formula; symmetry; case; method; remark; result
FeTiP; Pnma; -; GGA-PBEsol; -; "lattice constant a 5.929 Å; lattice constant b 3.581 Å; lattice constant c 6.720 Å; density 6.271 g/cm³; mean distance to the nearest neighbour 2.320 Å; shortest distance between two atoms 2.212 Å"
TaZrK2O6; Fm-3m; neutral missing Zr atom, 40-atom cell; SOGGA; -; density of states within about 0.4 eV of the Fermi level 0.771 states/eV per atom
AlAu3Y4; Pmm2; neutral antisite Au on the Y sublattice (next to 4 Al and 3 Au), 32-atom cell, from the pure elements; MS0; doubtful: it includes the strain energy of another functional's geometry; formation energy 0.43 eV
Mn3CrMg2S8; R-3m; -; HSE06 hybrid DFT; -; "density of states within about 0.4 eV of the Fermi level 0.270 states/eV per atom; spin polarisation near the Fermi level 100 %; largest spin moment on one atom 4.153 μB"
orthorhombic InAgSe2; -; (010)-oriented surface, 12.8 Å film; HSEsol; -; ionization potential 6.16 eV
Sc3Pt2Au; P4/mmm; -; r2SCAN meta-GGA; -; density of states within about 0.4 eV of the Fermi level 0.585 states/eV per atom
Zn2Hg2MgSe5; I-4m2; (100)-oriented surface, 6.2 Å film; PBEsol+D3(BJ); -; ionization potential 5.43 eV
TaZrSe4; P-3m1; substitutional S on the Se site (next to 3 Ta), 1 in 16; vdW-DF3-opt1; -; density of states within about 0.4 eV of the Fermi level 0.386 states/eV per atom